- aluminum cluster (n = 6) on a monolayer MoSe<sub>2</sub> support, without surface reaction: rev-vdW-DF2 (remark: the same calculation in r2SCAN+rVV10 missed its lab check) E(heaped or upright) − E(flat-lying) -0.74 eV
- amorphous mixed oxide of indium, gallium and zinc in the atomic proportions 1:1:4, Zn atom (bonded to 4 O; to 5 O without the defect; 2.64 Å from the defect) at an O vacancy holding one H (charge +1; as H on metal; the missing O was bonded to 1 In, 1 Ga and 2 Zn; nearest metals Ga at 1.8 Å, Zn at 2.0 Å, In at 2.5 Å, Zn at 2.6 Å and Ga at 3.2 Å): HSE06 on r2SCAN geometries (remark: such values missed their lab check; a learned potential made the glass) C_Q(⁶⁷Zn) 36.6 MHz
- CH<sub>3</sub>CHCH<sub>2</sub> adsorbed on the (110) facet of Mo<sub>5</sub>Si<sub>3</sub> with Si as the terminating layer: RPBE//rev-vdW-DF2 (remark: the same calculation in rev-vdW-DF2 missed its lab check) chemisorption or physisorption energy (negative if bound) -0.69 eV, formation energy referenced to gas-phase CH<sub>4</sub> and H<sub>2</sub> 2.34 eV
- film of SiO<sub>2</sub> on (110) Si<sub>0.75</sub>Ge<sub>0.25</sub> fully strained to Si, O atom (bonded to 1 B at 1.36 Å and 1 Si at 1.63 Å with an angle of 141°; bonded to the added B; 1.7 Å into the amorphous SiO2 from the interface) at a Si dangling bond (backed by two O and one Si) with B in place of the Si (charge 0; 1.1 Å into the amorphous SiO2 from the interface) in a stack: HSE06 ΔSCF (remark: atoms' shifts narrowly missed their lab check; one small model of the interface) O 1s binding energy shift relative to the average inside the defect-free amorphous SiO<sub>2</sub> -0.35 eV
- amorphous Ga<sub>2</sub>O<sub>3</sub>, O atom (bonded to 3 Ga; 2.56 Å from the defect) at an O vacancy holding one H (charge +1; as H on metal; the missing O was bonded to 3 Ga; nearest metals Ga at 1.9 Å, Ga at 2.0 Å, Ga at 2.4 Å, Ga at 2.8 Å and Ga at 3.6 Å): r²SCAN (remark: not checked against measurements; a learned potential made the glass; without the cell's charged background, about 0.2 eV higher per unit of positive charge; with the core hole its sign may differ) initial-state O 1s core-level binding energy shift relative to the O average in the defect-free film 0.95 eV, initial-state contribution to the O 1s binding energy shift, referenced to the same atom with no defect present 0.52 eV
- otherwise uncovered (110) surface of InAs, reaction AsH2* → AsH* + H* (decomposition of an adsorbed fragment; the group's H moves to a surface As atom that is three or more bonds from its site) at two bonded surface atoms (In-AsH2 and As-H), surface supercell of 1.57 nm²: RPBE//r2SCAN+rVV10 (remark: r2SCAN+rVV10 missed its lab check on barriers; a higher saddle may lie on the way; the surface rearranged as it relaxed) forward activation energy 1.29 eV, reverse activation barrier E<sub>a</sub>(rev) 0.42 eV
- reaction Ir(hfac)(CO)2(g) + 15/2 N2O(g) → Ir(s) + 5/2 CF2O(g) + 9/2 CO2(g) + 15/2 N2(g) + HF(g), hfac: hexafluoroacetylacetonate: rev-vdW-DF2 (remark: this method missed its lab check, putting depositions too far uphill) ΔE<sub>elec</sub> of reaction -18.61 eV, Δ<sub>r</sub>G at 200 °C, p<sub>i</sub> = 1 bar for every gas -24.11 eV, Δ<sub>r</sub>G at 300 °C, p<sub>i</sub> = 1 bar for every gas -25.16 eV, Δ<sub>r</sub>G at 400 °C, p<sub>i</sub> = 1 bar for every gas -26.22 eV
- alpha-CaF<sub>2</sub>, oxygen replacing fluorine next to lanthanum replacing calcium, lowest formation energy configuration for each q: DD-r2SCAN (remark: not checked against measurements) (1+/0) charge transition level above the VBM 5.59 eV, pressure coefficient of the energy separation from the VBM up to the (+1/0) level -11 meV/GPa, pressure dependence of the (+1/0) level depth below E<sub>C</sub>, d(E<sub>C</sub> − E<sub>T</sub>)/dP 82 meV/GPa
- Pca2₁ HfO<sub>2</sub> with 6.25% Y on cation sites, compensated by vacancies on 1.56% of O sites, film orientation (111), -1% biaxial strain, single quasi-random Hf<sub>30</sub>Y<sub>2</sub>O<sub>63</sub> supercell, lowest unconstrained path located for switching 32 formula units: r2SCAN+rVV10 (remark: not checked against measurements) ferroelectric switching barrier 41.3 meV per formula unit
- ZrB2 in P6/mmm, Na migration by the vacancy mechanism, on Zr's site, paired with a vacancy of Zr: optB86b-vdW on r2SCAN geometries (remark: not checked against measurements; may not be converged with the cell's size; a lower, disordered structure isn't counted) binding energy of the solute–vacancy pair (positive values mean binding) -0.45 eV
- CHCCO adsorbed on Rh(100): optB88-vdW//rev-vdW-DF2 (remark: the same calculation in rev-vdW-DF2 missed its lab check) E<sub>f</sub> [CH<sub>4</sub>(g)/H<sub>2</sub>O(g)/H<sub>2</sub>(g) reference] 3.38 eV
- sphalerite ZnSe, gallium replacing zinc, charge state +1, free-carrier scattering neglected: PBEsol (partly with r2SCAN force constants) + T-matrix and Boltzmann transport (remark: the same calculation in r2SCAN missed its lab check on dopants that give free carriers; the defect's scattering is probably a little low) defect concentration giving Δκ<sub>L</sub>/κ<sub>L</sub>,0 = −10% at 300 K 2.3e+20 per cm³
- cleavage of the Ta–O bond by aqueous OH⁻ in the TaO(OH)<sub>2</sub>-OTaO(OH)<sub>2</sub> cluster model of Ta<sub>2</sub>O<sub>5</sub>, with 4 extra water molecules treated explicitly, 1 mol L⁻¹ etchant, via hydrolysis: ωB97M-V/C-PCM//B3LYP-D4 (remark: this method missed its lab check; the change with temperature is unreliable; the metal has fewer neighbors than in many solids, so may react far more easily than its film; the metal may hold too few waters; ωB97M-V's barriers on metals are below measured ones; forms with a further bridge, which can be much lower, were left out) lg(k/s⁻¹) per bond from Eyring theory at 80 °C and c(etchant) = 1 mol/L 2.3
- cubic BN (F-43m) with a 1.56% C fraction on the N sublattice (1.3×10²¹ cm⁻³), periodically repeated neutral impurity with 3m point symmetry, at the pure host's r2SCAN lattice constants, SOC not included: r²SCAN (remark: not checked against measurements; another form is close in energy, and other methods may prefer it) total spin moment per impurity 1 Bohr magnetons, magnetic moment of the carbon atom 0.23 Bohr magnetons, spin magnetic moment on the atoms coordinating C 0.10 Bohr magnetons
- Ga in place of one Ti atom 3.8 Å below the Si/Ti-terminated Ti5Si3(0001) surface: BEEF-vdW on rescaled rev-vdW-DF2 geometries (remark: the same calculation in rev-vdW-DF2 missed its lab check on pure metals; run without spin, though it may be magnetic) E<sub>form</sub>(Ga_Ti) with respect to GaH<sub>3</sub>(g) − 3/2 H<sub>2</sub>(g) and solid Ti 0.25 eV
- amorphous mixed oxide of indium, gallium and zinc in the atomic proportions 3:2:1, Ga atom (bonded to 4 O; 3.56 Å from the defect) at an O vacancy (charge +2; the missing O was bonded to 1 In, 1 Ga and 1 Zn; nearest metals Ga at 2.2 Å, In at 2.5 Å, Zn at 2.6 Å, In at 3.1 Å and Ga at 3.5 Å): r²SCAN (remark: such values missed their lab check; a learned potential made the glass; the sign means little, as η is near 1) ⁷¹Ga quadrupole coupling constant (C_Q) 20.6 MHz, electric field gradient asymmetry parameter 0.91
- ALD surface step MoCl<sub>4</sub>* + Si* → MoCl<sub>3</sub>* + SiCl* on Mo(321) with 5.4 nm⁻² of preadsorbed Si, A = 1.11 nm²: harmonic transition-state theory on rev-vdW-DF2 (remark: this method missed its lab check on clean surfaces' barriers; it may split as it lands; may be too fast, as any rise to the separated fragments isn't counted) log10(k<sub>f</sub>/s⁻¹) at 200 °C, per site at unit coverages 8.6, log10(k<sub>f</sub>/s⁻¹) at 300 °C, per site at unit coverages 9.3, log10(k<sub>f</sub>/s⁻¹) at 400 °C, per site at unit coverages 9.8
- fluorinated α-Al2O3(0001), with 15.3 F per nm², ligand transfer F* + Al(CH3)3 → CH3* + AlF(CH3)2, which hands CH3 to a top Al atom (originally bonded to 3 O and 3 F; already with 1 CH3 in place of as many F), 1.37 nm² cell: RPBE//r2SCAN+rVV10 (remark: r2SCAN+rVV10 missed its lab check on barriers; a surface atom is also pulled from its site; other bonds change too; the product has a lower form) effective barrier including desorption, defined as the largest rise from any state to a later state 2.57 eV
- hexagonal NbSi<sub>2</sub> in P6<sub>2</sub>22, #180, antimony diffusion by exchange with a vacancy, substitutional on the Si site, paired with V_Si: PBEsol on r2SCAN geometries (remark: the same calculation in r2SCAN missed its lab check) E<sub>a</sub> for diffusion at constant c<sub>v</sub> 0.56 eV
- monoclinic ZrO<sub>2</sub>, yttrium replacing zirconium next to carbon replacing oxygen, charge 0, spin 1/2, on the O site with 3 Zr at a mean 2.09 Å, about C1 symmetry, nucleus: Zr with 7 O at 2.04 to 2.28 Å, 3.17 Å from the atom with the most spin: DD-PBE0 on HSE06 geometries e²qQ/h (⁹¹Zr) -29.8 MHz, Voronoi spin population of the atom 0.012 electrons
- one argon atom introduced into the amorphous Ta<sub>4</sub>N<sub>5</sub> structure, in one cell, at the highest saddle of the easiest endless path, with nearby atoms Ta 2.48, Ta 2.49, N 2.59, Ta 2.62, N 2.65, N 2.71 Å away: r²SCAN (remark: a learned potential made the glass) AIM charge of Ar -0.15 e, est. partial vol. of Ar 33.3 Å3, Δr<sub>max</sub> over all host atoms (found for N) 1.27 Å
- bare (110) facet of InP, band of the antisymmetric Hf-Cl stretch of Cl bonded to Hf and In (one mode per cell) at the reacting site after the step HfCl4 → HfCl3* + Cl*, simulation cell of 1.5 nm²: GGA-PBEsol (remark: the product may have lower forms) mean length of the bonds involved in the stretch 2.330 Å
- amorphous SiO<sub>2</sub> slab terminated with OH at an areal density of 4.1 nm⁻², etch step (*O)2SiCl2 + HCl(g) + H2O(g) → (*O)SiCl3 + *OH + H2O(g) (HCl breaking the Si-O back bond, with H2O as the proton's relay; once the site has reacted with 1 HCl), fourfold-coordinated Si, initially 1.60/1.61 Å from its O neighbors and 2.02/2.04 Å from its Cl neighbors, 1.61 Å bond dissociates, 1.45 nm² simulation cell: r2SCAN+rVV10 (remark: this method missed its lab check on barriers; a proton is already shared or passed in the adsorbed state; one patch of a glass that a learned potential made; one site of one small amorphous model; the surface is metastable, as it has a lower form) E<sub>act</sub> (adsorbed reactants → TS) 0.96 eV, overall reaction barrier, taken as the greatest climb from any state to a later one on the energy profile including desorption 1.13 eV
- α-SnO, oxygen-site vacancy next to nitrogen replacing oxygen, charge state -1, slightly distorted from C2 to C1 symmetry: PBEsol at r2SCAN's lattice average N–Sn bond length over 4 bonds to the defect N 2.179 Å
- reaction AlH(Me-amd)* → Al(Me-amd)* + H* on Ni(111), Me-amd: N,N'-dimethylacetamidinate: RPBE//rev-vdW-DF2 (remark: this method puts whole depositions too far uphill) energy of reaction with all species adsorbed separately -1.69 eV
- PtF6 adsorbed on Si-terminated PtSi(011) (axes b < a < c) precovered with 3.8 CH3 per nm², A = 1.58 nm²: r2SCAN+rVV10//rev-vdW-DF2 (remark: the same calculation in rev-vdW-DF2 missed its lab check on clean surfaces; an adsorbed state may be short-lived; it may split as it lands) chemisorption or physisorption energy (negative if bound) -7.66 eV
- interstitial Cu at the Σ7 (21-30) twin boundary in WC-type TaN, most stable interstitial site that displaces no host atom, one solute atom per 0.90 nm²: r²SCAN (remark: not checked against measurements; it's nearly two separate defects in one place) ΔE for moving the solute from an interstitial site in bulk TaN to the segregation site (negative = downhill) -6.01 eV
- interstitial H near the SiO<sub>2</sub>/4H-SiC interfaces on both polar faces (model 3), depth 1.4 Å in the amorphous SiO<sub>2</sub> from interface 1 with the Si-face (0001) 4H-SiC, bonds to 1 C when charged +1, to 1 C when charged -1: TASK (remark: one site in one model; shallow levels aren't counted; its rebonding leaves an atom further out short of a bond) most stable defect charge state at the valence-band edge of 4H-SiC 1 e, stable defect charge in the n-type limit (E<sub>F</sub> = E<sub>CBM</sub>) of 4H-SiC -1 e
- a-Y<sub>2</sub>Si<sub>2</sub>O<sub>7</sub>, reaction Si-O + HF → Si-F + H-O of one molecule with one Si-O bond, lowest value found among bonds of this type: r2SCAN+rVV10 (remark: barely checked against measurements; a learned potential made the glass; probably about 0.2 eV too low, to judge by coupled cluster on molecules; the search is unsure in glasses with a metal; the molecule may have easier ways to react; the attacked bond doesn't fully break) TS energy (relative to the isolated molecule and bare glass) -0.04 eV
- amorphous mixed oxide of indium, gallium and zinc in the atomic proportions 2:3:1, O atom (bonded to 1 In, 2 Ga and 1 Zn; 3.67 Å from the defect) at interstitial H (charge -1; as H on metal; nearest metals Ga at 1.9 Å, Ga at 2.0 Å, In at 2.0 Å, Zn at 2.6 Å and In at 3.3 Å): HSE06 on r2SCAN geometries (remark: such values missed their lab check; a learned potential made the glass; usually not the lowest form at this charge) ¹⁷O quadrupole coupling C_Q (eQV_zz/h) 4.17 MHz
- otherwise hydrogen-terminated diamond(110), reaction Cl* → Cl(g) (desorption of a radical) at a surface C atom, H bonded to a neighbouring C, A = 1.07 nm² per cell: HSE06-D3(BJ)//r2SCAN+rVV10 (remark: not checked against measurements) E<sub>des</sub> 3.20 eV
- hexagonal BN, nitrogen-site vacancy next to beryllium replacing boron, at the measured lattice, charge 0, atom: Be with 2 N at 1.56 Å, part of the defect: HSE06 ΔSCF on r2SCAN geometries (remark: such values missed their lab check, which had only other elements) Be 1s binding energy minus that of beryllium substituting for boron in charge state -1 2.91 eV